compound & space group & system & theory & angle at the oxygen atom between its bonds to C and Sn [degrees] \\
\hline
C & Fd-3m & O on C's site next to Sn on C's site, charge -2, C1 but nearly Cs symmetry, atom: the defect's O, with 1 C and 1 Sn as neighbours & r²SCAN & 118 \\